Simulation summary

| Formula | System | Functional | Remark | Result |
|---|---|---|---|---|
| amorphous gallium zinc oxide with an atomic Ga:Zn ratio of 1:2 | Zn atom (bonded to 4 O at 1.88 to 2.40 Å), defect-free, melt-quenched sample 4 | r2SCAN | such values missed their lab check; a learned potential made the glass | ⁶⁷Zn quadrupolar coupling constant C_Q 47.6 MHz; asymmetry parameter η of the electric field gradient tensor 0.73 |
| amorphous In-Zn oxide (In:Zn = 1:2) | Zn atom (bonded to 4 O at 1.91 to 2.04 Å), defect-free, quenched sample 7 | HSE06 on r2SCAN geometries | such values missed their lab check; a learned potential made the glass | ⁶⁷Zn quadrupolar coupling constant C_Q -22.4 MHz |
| amorphous In-Zn oxide (In:Zn = 1:5) | Zn atom (bonded to 4 O; 2.52 Å from the defect) at interstitial H (charge -1; as H on metal; nearest metals Zn at 1.6 Å, Zn at 1.7 Å, Zn at 2.4 Å, Zn at 2.5 Å and In at 3.1 Å) | r2SCAN | such values missed their lab check; a learned potential made the glass; usually not the lowest form at this charge | ⁶⁷Zn quadrupolar coupling constant C_Q 25.5 MHz; asymmetry parameter η of the electric field gradient tensor 0.53 |
| amorphous Ga-Zn oxide (Ga:Zn = 1:5) | Zn atom (bonded to 4 O; 3.12 Å from the defect) at an O vacancy (charge 0; the missing O was bonded to 2 Ga and 1 Zn; nearest metals Ga at 1.3 Å, Ga at 1.5 Å, Zn at 2.6 Å, Zn at 3.1 Å and Zn at 3.1 Å) | r2SCAN | such values missed their lab check; a learned potential made the glass | ⁶⁷Zn quadrupolar coupling constant C_Q -19.5 MHz; asymmetry parameter η of the electric field gradient tensor 0.61 |
| amorphous gallium zinc oxide with an atomic Ga:Zn ratio of 1:1 | Zn atom (bonded to 4 O at 1.88 to 2.11 Å), defect-free, melt-quenched sample 5 | HSE06 on r2SCAN geometries | such values missed their lab check; a learned potential made the glass | ⁶⁷Zn quadrupolar coupling constant C_Q 22.6 MHz |
| amorphous In-Zn oxide (In:Zn = 1:3) | Zn atom (neighbours O at 2.01, 2.04, 2.05 and 2.13 Å; H at 1.76 Å; nearest metal Zn at 2.78 Å; 1.76 Å from the defect) at an O vacancy holding one H (charge +1; as H on metal; the missing O was bonded to 1 In and 3 Zn; nearest metals Zn at 1.8 Å, Zn at 2.0 Å, In at 2.4 Å, Zn at 2.5 Å and Zn at 3.0 Å) | r2SCAN | such values missed their lab check; a learned potential made the glass | ⁶⁷Zn quadrupolar coupling constant C_Q -17.9 MHz; asymmetry parameter η of the electric field gradient tensor 0.15 |